First-principles data

r2SCAN meta-GGA predicts that monoclinic C3Nb2Ta [No. 12] has a bulk modulus of 321 GPa.